When gaseous SiMe3(OMe)⁺ (doublet, cation of: methoxytrimethylsilane) is calculated with ωB97X-D3(BJ), the largest C–Si–O bond angle is 118 deg.